When S on O's site in monoclinic ZrO2 (space group P21/c) (on the O site with 3 Zr neighbours at a mean 2.09 Å, net spin 0 μB at charge +4 and 1 μB at charge +3) is calculated with HSE06 (remark: it has rearranged away from the named sites; one charge is never the lowest (negative U)), the generalized coordinate change ΔQ, charge states +4/+3 is 4.91 amu^½ Å and the maximum ionic displacement between the +4 and +3 charge states is 0.60 Å.
We ran DD-r2SCAN on Ti on Ga's site in zinc-blende GaAs (space group F-43m) (net spin 0 μB at charge +1 and 1 μB at charge 0) and found that its generalized coordinate change ΔQ, charge states +1/0 is 1.41 amu^½ Å and its maximum ionic displacement between the +1 and 0 charge states is 0.05 Å.
We ran HISS on a vacancy–In defect pair (V_{O}–In_{Hf}) in m-HfO2 (at the O site with 3 Hf neighbors (average distance 2.08 Å), spin moment 1 μB in the +2 charge state and 0 μB in the +1 charge state) and found that its generalized coordinate change ΔQ, charge states +2/+1 is 3.44 amu^½ Å and its maximum ionic displacement between the +2 and +1 charge states is 0.23 Å.
We ran HISS on a N monovacancy in wurtzite AlN (space group P63mc) (spin-polarized, total moment 1 μB at charge state +2 and 0 μB at charge state +1) and found that its generalized coordinate change ΔQ, charge states +2/+1 is 2.79 amu^½ Å and its maximum ionic displacement between the +2 and +1 charge states is 0.43 Å.
We ran HISS on a F–Au defect pair (F_{i}–Au_{Si}) in diamond cubic Si (space group Fd-3m) (spin-polarized, total moment 1 μB at charge state +1 and 2 μB at charge state 0) (remark: it has rearranged away from the named sites; the spin is unsure) and found that its generalized coordinate change ΔQ, charge states +1/0 is 2.44 amu^½ Å and its maximum ionic displacement between the +1 and 0 charge states is 0.15 Å.
We ran HSE06 on H in an interstitial position in zincblende InP (space group F-43m) (spin state with total moment 1 μB for defect charge 0 and 0 μB for defect charge -1, metastable form of the defect at charge 0) (remark: one charge is never the lowest (negative U)) and found that its generalized coordinate change ΔQ, charge states 0/-1 is 5.20 amu^½ Å and its maximum ionic displacement between the 0 and -1 charge states is 0.38 Å.
When a C interstitial in 4H-SiC (space group P63mc) (spin state with total moment 2 μB for defect charge 0 and 1 μB for defect charge -1, metastable form of the defect at charge 0) is calculated with DD-r2SCAN, the generalized coordinate change ΔQ, charge states 0/-1 is 2.31 amu^½ Å and the maximum ionic displacement between the 0 and -1 charge states is 0.37 Å.
We ran HSE06 on a missing As atom near the interface of Al2O3 on In0.5Ga0.5As(001) terminated by cations (within the In0.5Ga0.5As layer, 7.9 Å from its lower (001) face (cation-terminated) adjoining Al2O3 at interface 2, first shell 2 Ga + 2 In) (remark: one site in one model; one charge is only metastable; the defect moves or rebonds away from this site; not converged with the cell's size; this method missed its lab check; includes rebonding) and found that its offset ΔQ of the potential energy minima in the configuration coordinate diagram, -1/-3 is 12.7 amu^½ Å.
When a N interstitial in wurtzite GaN (space group P63mc) (spin-polarized, total moment 2 μB at charge state +1 and 1 μB at charge state 0) is calculated with HSE06, the generalized coordinate change ΔQ, charge states +1/0 is 2.53 amu^½ Å and the maximum ionic displacement between the +1 and 0 charge states is 0.32 Å.
We ran HSE06 on interstitial O near the interface of amorphous SiO2 on amorphous InGaZnO4 (2.9 Å into the amorphous InGaZnO4 from interface 2, bonded to 2 O + 1 Zn at charge +2, bonded to 1 In + 1 Si + 2 Zn at charge -2) (remark: one site in one model; the glass itself may hold the carrier; includes a wider rearrangement of the stack; not converged with the cell's size; an unsure charge correction; its depth differs with its charge; this method missed its lab check; includes rebonding) and found that its offset ΔQ of the potential energy minima in the configuration coordinate diagram, 0/-2 is 24.4 amu^½ Å.
When a Se dopant on a Si site in zincblende Si0.5Ge0.5 (space group F-43m) (ordered alloy, total magnetic moment 0 μB for q = +2 and 1 μB for q = +1) is calculated with HISS, the generalized coordinate change ΔQ, charge states +2/+1 is 0.60 amu^½ Å and the maximum ionic displacement between the +2 and +1 charge states is 0.02 Å.
We ran HSE06 on Fe in an interstitial position in β-Si3N4 (spin-polarized, total moment 3 μB at charge state +1 and 2 μB at charge state 0) and found that its generalized coordinate change ΔQ, charge states +1/0 is 0.71 amu^½ Å and its maximum ionic displacement between the +1 and 0 charge states is 0.04 Å.
We ran HISS on H in an interstitial position in hafnon (HfSiO4) (spin-polarized, total moment 1 μB at charge state 0 and 0 μB at charge state -1) (remark: one charge is never the lowest (negative U)) and found that its generalized coordinate change ΔQ, charge states 0/-1 is 3.07 amu^½ Å and its maximum ionic displacement between the 0 and -1 charge states is 0.75 Å.
When interstitial H near the SiO2/Si0.75Ge0.25(110) interface, with the Si0.75Ge0.25 strained to Si (0.1 Å into the Si0.75Ge0.25 from interface 2, bonded to 1 O at charge +1, bonded to 1 Si at charge -1) is calculated with HSE06 (remark: one site in one model; a metastable level; its depth differs with its charge; this method missed its lab check; includes rebonding), the offset ΔQ of the potential energy minima in the configuration coordinate diagram, +1/0 is 6.0 amu^½ Å.
When a P dopant on an O site in MgO (space group Fm-3m) (spin-polarized, total moment 0 μB at charge state +3 and 1 μB at charge state +2) is calculated with DD-r2SCAN (remark: it has rearranged away from the named sites; one charge is never the lowest (negative U)), the generalized coordinate change ΔQ, charge states +3/+2 is 9.15 amu^½ Å and the maximum ionic displacement between the +3 and +2 charge states is 1.16 Å.
We ran HSE06 on near-interfacial H_i defect in an a-HfO2/a-InGa3Zn2O8 stack (site in a-HfO2 at 3.8 Å from interface no. 2, bound to 1 O in the +1 state and to 3 Hf in the -1 state) (remark: one site in one model; one charge is only metastable; includes a wider rearrangement of the stack; this method missed its lab check; includes rebonding) and found that its offset ΔQ of the potential energy minima in the configuration coordinate diagram, +1/-1 is 18.3 amu^½ Å.